formula	symmetry	case	functional	remark	electron effective mass [m_e]
Pb₃SnMgTe₅	R3m	ε_[112̄0] = -1%, uniaxial	r2SCAN	-	0.16
AlGaP2Te4Se4	P1	+1% uniaxial strain along [100]	HSE06	-	0.62
WOBr2I2	P1	-	MS-B86bl	-	0.48
K2CdSiTe4	Fmm2	+1.5% biaxial strain in the (010) plane	r²SCAN+rVV10	-	0.58
2H delafossite CuAlO₂	-	-	PBEsol	-	0.67
CsNbS₃	Amm2	-	TASK	-	0.98
Pb2SnO4	I4/mmm	at 3 GPa	PBEsol	-	0.40
AgGaSTe	Ima2	at 4.5 GPa	LAK	-	0.32
YAuOS	Cmme	-	r2SCAN	-	1.49
Ba₂Na₄Sn₂SeS₅Te₂	Cm	-	PBEsol	-	0.74
BaGa₂Se₂Te₂	Cccm	-	PBEsol	-	0.31
C₂H₆Cl₅TaS	Cmc2₁	-	LDA	doubtful	5.52